{"compound": "chalcopyrite LISe", "space_group": "I4̄2d", "system": "(101) surface", "method": "r²SCAN", "surface energy per unit area [J m⁻²]": 0.48}